First-principles data

When Mn₃Cr₂Se₆ (P3̄m1, no. 164) is calculated with r2SCAN+rVV10, the formation energy per atom is -0.83 eV/atom. When manganese phosphorus triselenide (MnPSe₃) (R3̄, no. 148) is calculated with r2SCAN+rVV10, the calculated Eg (direct) is 1.65 eV. In the lab, MnPSe3 (R-3) shows an optical gap of 2.5 eV. When CaAg₂ZrF₈ (I4̄, no. 82) is calculated with HSE06, the calculated Eg is 4.38 eV. When NaLi2NbO4 (P21/m) is calculated with r2SCAN, the volume is 12.8 Å3/atom. When Chevrel-phase SrMo₆S₈ is calculated with r2SCAN, the magnetic moment per atom is 0.12 μB per atom. We ran r2SCAN on lithium orthogermanate (Li₄GeO₄) (P1̄, no. 2) and found that its calculated Eg is 3.79 eV. When TeBr4 (I-43m) is calculated with HSE06, the calculated Eg is 3.33 eV. We ran r2SCAN+U on MnScF₆ (C2/m, no. 12) and found that its formation energy per atom is -3.49 eV/atom. When AlB3O6 (C2/c) is calculated with HSE06, the calculated Eg is 6.80 eV. We ran r2SCAN on potassium fluorohafnate (K₂HfF₆) (P3̄m1, no. 164) and found that its magnetic moment per atom is 0.00 μB per atom. When NiF3 (P312) (double counting: following, kelvin: 600) is calculated with PBEsol+DMFT at 600 K with no U on the anions, the smaller of the magnetic-ion shares of the valence and conduction band edge states in DMFT, taken as 0 when no gap exists or a wide band sets it is 6 %. When a (001)-oriented CeIr₂B₂C surface (I4/mmm, no. 139) is calculated with r2SCAN, the surface energy σ is 1.87 J m⁻². We ran PBE on NaLa2SbO6 (P21/c) and found that its magnetic moment per atom is 0.00 μB per atom. When UOs₃B₂ (P6/mmm, no. 191) is calculated with r2SCAN, the relative excess of the density of states just below the Fermi level over that just above is 17 % and the DOS on the side of EF with fewer states is 0.37 per eV per atom. We ran PBE against the same mixture on NiScAsO₆ (P312, no. 149) (compare: mixture) and found that its PBE energy relative to the mixture of competing phases is -66 meV per atom. We ran r2SCAN+U on FeTi₂VO₇ (P2₁/c, no. 14) and found that its density is 4.55 g cm⁻³ and its energy relative to competing phases is 16 meV per atom.